Simulation summary

Compound  System  Method  Distance between the W and Cl atoms whose bond is broken in the reaction [Å]  Mayer bond order for the tungsten–chlorine bond that undergoes cleavage in the reaction  Distance between the H and N atoms whose bond is broken in the reaction [Å]  Mayer bond order for the hydrogen–nitrogen bond that undergoes cleavage in the reaction  d(W–N) for the bond formed by the reaction [Å]  MBO(W–N) for the bond formed during the reaction
reactant adduct in the vapor-phase protolysis step W(NH₂)₃Cl₃ + NH₃ → W(NH₂)₄Cl₂ + HCl  singlet spin state  ωB97X-D3(BJ)  2.47  0.79  1.01  0.94  2.29  0.53